ReIrLi2O6 (R-3); PBE; ΔH_f -1.50 eV/atom
PtK2C2 (P-3m1); PBE; ΔH_f -0.16 eV/atom
TlSe-type InGaSe2 (I4/mcm); LDA; ΔH_f -0.47 eV/atom
ordered Hg0.4Zn0.6S0.8Se0.2 (R3m); PET-MAD-S 1.6 (machine-learned potential); ΔH_f -0.64 eV/atom
hafnium disilicide (HfSi2) (P6/mmm); SCAN; ΔH_f -0.07 eV/atom
BiNbLi2Se6 (R-3); PBEsol; ΔH_f -0.50 eV/atom
Mn4HfSc (F-43m); PET-OMat-S (machine-learned potential); ΔH_f -0.23 eV/atom
CdZnO2 (P3m1); rVV10 (remark: doubtful: it includes the strain energy of another functional's geometry); ΔH_f -1.33 eV/atom